Calculated properties

| crystal | case | functional | remark | d_min(C_molecule–H_surface) [Å] | precursor Ru height above the top non-hydrogen atom of the undisturbed layer [Å] | total Bader charge of the adsorbed molecule [e] |
|---|---|---|---|---|---|---|
| methylated amorphous SiO2 (a model of SiOCH), with 2.8 Si-CH3 and 1.4 OH per nm² | bis(ethylcyclopentadienyl)ruthenium adsorbed on a full inhibitor layer of butyl(dimethylamino)dimethylsilane (bound by SiMe2(nBu)(NMe2) + H* → SiC6H15* + C2H7N; 0.7 per nm²), 1.45 nm² cell | r²SCAN+rVV10 | one patch of a glass that a learned potential made; the slab may have a lower form | 2.58 | 0.7 | 0.02 |